Calculated properties

tetragonal strontium molybdate (SrMoO₄) (I4₁/a, no. 88), pressure: 16 GPa by DFT-LDA → theoretical band gap 3.7 eV
trigonal diniobium carbide (Nb₂C) (P3̄m1, no. 164), +1.5% biaxial strain parallel to (101̄0) by PBEsol+DMFT → largest lasting moment of a d shell in the paramagnet 0.071 μB, largest instantaneous moment of a d shell 1.684 μB, mass enhancement of the quasiparticles 1.081